First-principles data

hexagonal AlGaSc (P6$_3$/mmc, hexagonal) | r2SCAN | number of electrons in occupied 3d states per Sc atom: 2.0 | normalized first moment of the occupied Sc 3d projected density of states about E$_F$: -1.87 eV | number of electrons in occupied 4s states per Ga atom: 1.0 | normalized first moment of the occupied Ga 4s projected density of states about E$_F$: -7.43 eV | number of electrons in occupied 4p states per Ga atom: 2.5 | normalized first moment of the occupied Ga 4p projected density of states about E$_F$: -3.35 eV
tetragonal Pd$_2$RhCr (P4/mmm, tetragonal) | r2SCAN | number of electrons in occupied 3d states per Cr atom: 4.8 | normalized first moment of the occupied Cr 3d projected density of states about E$_F$: -2.06 eV | number of electrons in occupied 4d states per Rh atom: 8.3 | normalized first moment of the occupied Rh 4d projected density of states about E$_F$: -2.38 eV | number of electrons in occupied 4d states per Pd atom: 9.2 | normalized first moment of the occupied Pd 4d projected density of states about E$_F$: -3.25 eV